crystal & space group & case & method & tensile surface stress averaged over directions [N/m] \\
\hline
Pd$_2$Ca$_2$Si & Fdd2, No. 43 & (010) face, half a layer of Si termination above Ca & DFT (r2SCAN) & 1.1 \\
Heusler AlTiCo$_2$ & Fm$\bar{3}$m, No. 225 & (111) face, half a layer of Ti termination above Co & DFT (r2SCAN) & 1.8 \\
HoSe2 & P4/nmm & (111) surface, ending in Ho over Se & DFT (r2SCAN) & 1.6 \\
Y$_4$Si$_2$O$_7$S$_3$ & I4$_1$/amd, No. 141 & (001) face, half a layer of S termination above 4 O & DFT (r2SCAN) & 1.8 \\
Rb$_2$BiMoO$_8$P & Ibca, No. 73 & (001) face, 2 O termination above Mo & DFT (r2SCAN) & 0.1 \\
VZrGe & I4/mmm, No. 139 & (103) face, half a layer of V termination above Ge & DFT (r2SCAN) & 1.6 \\
Cr$_3$Sc$_2$Si$_4$ & P4$_1$2$_1$2, No. 92 & (001) face, half a layer of Cr termination above Sc & DFT (r2SCAN) & 0.3 \\
ZrNiAl-type SnPdYb & - & (10$\bar{1}$0) face, half a layer of SnPdYb termination above Sn & DFT (r2SCAN) & 0.8 \\
Hg$_2$P$_3$Cl & C2/c, No. 15 & (100) face, Hg termination above P & DFT (r2SCAN) & -0.3 \\
IrCo$_3$Sc$_2$ & R$\bar{3}$m, No. 166 & (01$\bar{1}$2) face, half a layer of Co termination above Sc & DFT (r2SCAN) & 2.2 \\
Ba6NiPd & P-31c & (10-10) surface, ending in half a plane of Ba4Ni2 over Ba4Pd & DFT (r2SCAN) & 0.0 \\
PbCrO$_4$B & Pnma, No. 62 & (001) face, Pb termination above B, 2 O and O & r2SCAN+U & -0.1 \\